Computed values

* LiNiCdIn intermetallic (F$\bar{4}$3m), (110) facet, 4.5 Å film: DFT-PBE work function 3.77 eV
* Hf$_2$Ti$_2$CN$_3$(11$\bar{2}$0) surface (R$\bar{3}$m), 4.7 Å film: PET-MAD-S 1.6 (machine-learned potential) surface energy 3.39 J/m²